Computed values

WC run on TcKRb₂O₄(100) surface (space group I4̄, No. 82), d_slab = 12.7 Å (remark: doubtful: it includes the strain energy of another functional's geometry) finished: E_surf = 0.2 J m-2
MACE-MPA-0 (machine-learned potential) run on Co₅FeGe₃ (space group P6₃/mcm, No. 193), neutral germanium-on-cobalt antisite (14-fold site), 36-atom supercell, elemental reference states (remark: doubtful: the cells may differ in a second way, such as a distortion that only some of them made, so their differences needn't come from the stated change) finished: ΔEf = -0.2 eV
r2SCAN run on Zn₅Ag₇Sr (space group C2, No. 5), neutral silver self-interstitial, 26-atom supercell, elemental reference states (remark: doubtful: the cell, or its vacuum, may be too small for this result) finished: ΔEf = 1.7 eV
PBEsol run on C54-titanium disilicide, titanium-site antimony, substitution level 1/12 finished: substitution energy = 5.2 eV